We ran r2SCAN+rVV10 on hexagonal CdSe(101̄0) covered by BeO(112̄0) and found that its interface separation energy is 0.274 J m-2, its minimum interfacial distance is 2.40 Å and its interfacial dipole energy is -0.394 eV.
We ran r2SCAN+rVV10 on P4/nmm SnO(001) on F-43m GaP(100) and found that its interface separation energy is 0.663 J m-2, its minimum interfacial distance is 2.83 Å and its interfacial dipole energy is -0.946 eV.
When SrN₂O₆(100) covered by AlNbO₄(201̄) is calculated with r2SCAN+rVV10, the interface separation energy is 0.342 J m-2, the minimum interfacial distance is 2.27 Å and the interfacial dipole energy is -0.129 eV.
We ran r2SCAN+rVV10 on Fm-3m Pt(100) on Pmc21 AlGaN2(010) [wurtzite (10-10)] (remark: this method failed a lab check: work of separation) and found that its interface separation energy is 3.00 J m-2.
When R-3m Bi3Se4(0001) on P-3m1 SnS2(0001) is calculated with r2SCAN+rVV10 (remark: this method failed a lab check: work of separation), the interface separation energy is 0.233 J m-2.
When 4H SiC(0001)B covered by BP(111)A, fit 2 is calculated with r2SCAN+rVV10, the interface separation energy is 5.72 J m-2, the minimum interfacial distance is 1.69 Å and the interfacial dipole energy is 0.449 eV.
When AuSn(101̄0) covered by Mg(0001) is calculated with r2SCAN+rVV10, the interface separation energy is 1.52 J m-2, the minimum interfacial distance is 2.60 Å and the contact potential is -0.488 eV.
When Pnma TiB(101) on Fm-3m Li3Sb(111) is calculated with r2SCAN+rVV10 (remark: this method failed a lab check: work of separation), the interface separation energy is 2.07 J m-2.
When Ge(110) covered by bcc W(110) is calculated with r2SCAN+rVV10 (remark: this method failed a lab check: work of separation), the interface separation energy is 3.67 J m-2.
When RbN₃(001) covered by PbSe(100) is calculated with r2SCAN+rVV10, the interface separation energy is 0.350 J m-2, the minimum interfacial distance is 2.86 Å and the interfacial dipole energy is 0.275 eV.
When Al₂Te₅ in bilayer form is calculated with r2SCAN+rVV10 (remark: this method failed a lab check: work of separation), the separation work is 0.257 J m-2.
We ran r2SCAN+rVV10 on BaS(100) covered by BeO(101̄0), fit 2 and found that its interface separation energy is 1.04 J m-2, its minimum interfacial distance is 2.32 Å and its interfacial dipole energy is 1.27 eV.
When PbTe(100) covered by Zn₂SiO₄(112̄0) is calculated with r2SCAN+rVV10, the interface separation energy is 0.770 J m-2, the minimum interfacial distance is 2.16 Å and the interfacial dipole energy is 1.64 eV.
We ran r2SCAN+rVV10 on Fm-3m Ar(100) on P21/m V2O5(001), fit 2 and found that its interface separation energy is 0.0827 J m-2, its minimum interfacial distance is 3.37 Å and its interfacial dipole energy is -0.0639 eV.
When cubic CdS(110) covered by KTaO₃(110) is calculated with r2SCAN+rVV10, the interface separation energy is 0.988 J m-2, the minimum interfacial distance is 2.49 Å and the interfacial dipole energy is -0.253 eV.
We ran r2SCAN+rVV10 on TiAl₃(101) covered by BaAg₂(011) and found that its interface separation energy is 1.80 J m-2, its minimum interfacial distance is 2.51 Å and its contact potential is -2.16 eV.